## tetragonal Au$_{4}$RuSc$_{5}$ (#123)
DFT (PBEsol) results
compression modulus: 124 GPa